Computed values

- W2Ni2CS (space group Pmn21): SevenNet-0 (machine-learned potential) lowest optical phonon at the zone centre (negative if imaginary) -59.71 cm⁻¹
- SnSi3O8 (space group C2/m), +4.5% shear strain between [100] and [010]: LAK computed smallest direct gap 4.097 eV
- Ni2BaAs2 (space group C2/m), -2% biaxial strain in the (001) plane: CHGNet 0.3.0 (machine-learned potential) volume 20.1 Å³ per atom
- Cd2BaPSb (space group P3m1): DFT-LDA volume 26.8 Å³ per atom
- Co9S8 (space group Fm-3m), -1% biaxial strain in the (001) plane: r²SCAN density of states within about 0.4 eV of the Fermi level 0.401 states/eV per atom, energy relative to the unstrained cell 2.540 meV/atom, mean in-plane stress, positive in tension -2.905 GPa
- NiCo2PdSi8 (space group C2/m): r²SCAN formation energy -0.36 eV per atom
- gallium monoselenide, nanosheet, +1.6% biaxial strain in its plane: PET-MAD-S 1.6 (machine-learned potential) energy relative to the unstrained cell 4.588 meV/atom, mean in-plane stress, positive in tension 1.438 N/m
- MnAgO2 (space group Cmcm), +1% biaxial strain in the (001) plane: GGA-PBEsol largest spin moment on one atom 3.617 μB, energy relative to the unstrained cell 1.114 meV/atom, mean in-plane stress, positive in tension 1.880 GPa
- MoSe2, sheet: DFT-LDA electron affinity 4.19 eV
- Ga2InP3 (space group P3m1): PET-MAD-S 1.6 (machine-learned potential) volume 22.0 Å³ per atom
- kappa-Fe3AlC (space group Pm-3m): LDA (VWN) net magnetic moment 0.28 μB per atom
- Ir6TiScB (space group F-43m): MACE-MPA-0 (machine-learned potential) shear modulus (Hill average) 134.9 GPa, Young's modulus (Hill average) 349.3 GPa, elastic constant C11 455.4 GPa, elastic constant C12 196.9 GPa, elastic constant C44 138.8 GPa
- α-anhydrous magnesium sulfate: LDA+U (remark: doubtful) hole mass (harmonic mean over directions) 2.071 m_e
- Sn2GeSi (space group P21/m): MACE-MPA-0 (machine-learned potential) shear modulus (Hill average) 18.86 GPa, Young's modulus (Hill average) 50.50 GPa, Poisson's ratio (Hill average) 0.339, Vickers hardness (empirical estimate) 2.848 GPa, longitudinal speed of sound in a polycrystal 3.931 km/s, transverse speed of sound in a polycrystal 1.942 km/s
- Zn5MgS6 (space group Cm): PET-OMat-S (machine-learned potential) formation energy -0.91 eV per atom
- Ni2FeMn (space group Imm2), +1% biaxial strain in the (100) plane, other dimensions held: GGA-PBEsol computed band gap 0.00 eV
- Sn2Ge2SeSTe2 (space group Pm), +1.5% biaxial strain in the (001) plane: r2SCAN+rVV10 (remark: doubtful) energy relative to the unstrained cell 4.982 meV/atom
- 4H-carborundum, started as P63mc: PET-MAD-S 1.6 (machine-learned potential) energy relative to the R3m structure 2.39 meV/atom
- Zn2CdMg3Te6 (space group P3m1): MS2 mean electron effective mass 0.13 electron masses
- PbIn (space group C2/m): GGA-PBEsol density 9.584 g/cm³, mean distance to the nearest neighbour 3.294 Å, lattice constant a 11.45 Å, lattice constant b 3.572 Å, lattice constant c 5.661 Å, β of the conventional cell 105.5 °
- SiPSe3 (space group C2/m): rev-vdW-DF2 formation energy -0.05 eV per atom
- SnNi2Sc2Te (space group R3m): GGA-PBE (remark: doubtful: it includes the strain energy of another functional's geometry) formation energy -0.80 eV per atom
- HfTiO4 (space group P21/m), +1.2% uniaxial strain along [010]: SevenNet-l3i5+D3(BJ) (machine-learned potential) energy relative to the unstrained cell 0.729 meV/atom, uniaxial stress, positive in tension 1.796 GPa
- HfZr2S3Se3 (space group P3m1), -1.5% uniaxial strain along [11-20]: HSE computed band gap 1.13 eV
- Sn2Cd3Pt3 (space group Pm), +1% uniaxial strain along [001]: GGA-PBEsol longest distance from Sn to its first shell of neighbours 2.940 Å, mean transverse strain -0.316 %
- TiHf2S6, nanosheet, -1.5% biaxial strain in its plane: GGA-PBEsol computed smallest direct gap 0.387 eV
- NiZrSi2 (space group Pmn21), -1.5% biaxial strain in the (100) plane: GGA-PBEsol longest distance from Zr to its first shell of neighbours 3.379 Å, strain normal to the (100) plane 1.287 %
- GeSi3O8 (space group Pmmm), +2.4% biaxial strain in the (001) plane, other dimensions held: HSE06@PBE computed smallest direct gap 5.223 eV
- GaScO3 (space group Cm), -2.4% biaxial strain in the (010) plane: r²SCAN lattice constant a 11.55 Å, lattice constant b 3.137 Å, lattice constant c 6.255 Å, density 4.978 g/cm³, mean distance to the nearest neighbour 1.922 Å, shortest distance from Ga to its first shell of neighbours 1.858 Å
- rhombohedral barium metatitanate: r²SCAN energy relative to the Pm-3m structure -8.88 meV/atom
- AlCoMnNb (space group F-43m): SevenNet-0 (machine-learned potential) shear modulus (Hill average) 57.42 GPa, Young's modulus (Hill average) 156.4 GPa, elastic constant C11 238.7 GPa, elastic constant C12 163.0 GPa, elastic constant C44 75.92 GPa, Poisson's ratio (Hill average) 0.361
- Hf2ScNaO6 (space group I-42m), at 16 GPa: GW (G0W0@PBE) computed band gap 5.32 eV